[DFT (LDA)] PtTeSe (P3m1): DOS within ~0.2 eV of EF = 0.342 states/eV per atom, average Fermi velocity = 5.466 10⁵ m/s
[SevenNet-0 (machine-learned potential)] Co3Cu4Pt (P3m1): Voigt–Reuss–Hill shear modulus = 46.95 GPa, isotropic Young's modulus in the Voigt–Reuss–Hill (VRH) scheme = 128.4 GPa, elastic tensor component C11 = 263.6 GPa, elastic tensor component C12 = 171.6 GPa, elastic tensor component C13 = 82.72 GPa, elastic tensor component C33 = 261.0 GPa
[DFT (LDA)] SiO2 (P3121), (0001) in-plane biaxial strain of +2.4%: ε(0) = 4.6; vs experiment: unstrained SiO2 (quartz, P3121): static permittivity = 4.5 (approximate)
[DFT-PBEsol] Sr3HfZr2O9 (P4/mmm), -1% axial strain in the [001] direction (remark: doubtful): harmonic average of the effective mass of holes over crystal directions = 1.221 m_0
[DFT-PBEsol] LiPdIn2 (Fm-3m): ΔHf = -0.49 eV per atom
[Stillinger-Weber (force field)] Zn2SSe (P3m1), +0.75% axial strain in the [11-20] direction (remark: without LO-TO splitting): ω_max(Γ) = 445 cm^-1
[PET-OMAD-S (machine-learned potential)] Ta2VC3 (Immm): atomic volume = 10.3 Å^3/atom
[RPBE] MnFePt2 (I-4m2), -1.5% axial strain in the [001] direction: net spin moment = 0.13 μB/atom
[DFT (LDA)] alpha-AlH3, uniaxially strained by +2% along [0001], zero transverse strain: lowest zone-centre optic mode frequency (negative when imaginary) = 266.9 cm^-1
[DFT-PBE] NdCo4Ga (P6/mmm): lattice parameter a = 8.719 Å, unit-cell edge length c = 4.018 Å
[DFT-PBEsol] ScCuSTe (Pmm2), uniaxially strained by -3% along [001], zero transverse strain (remark: without LO-TO splitting): ω_max(Γ) = 403 cm^-1
[DFT-PBE] filled skutterudite NdFe4Sb12: ΔHf = -0.19 eV per atom
[DFT-PBE] CsBrF (I4/mmm), (001) in-plane biaxial strain of -1.5%: strain energy Es = 1.829 meV atom⁻¹, average in-plane stress (σxx + σyy)/2 (tensile > 0) = -0.663 GPa
[EAM (force field)] TiAl (P-6m2): atomic volume = 16.6 Å^3/atom
[LAK] Nb6TlIn (Pm-3): DOS within ~0.2 eV of EF = 1.313 states/eV per atom
[PBE0@PBE] HfSn3Se6S2, nanosheet, under an in-plane biaxial strain of -1.5%: theoretical band gap = 1.56 eV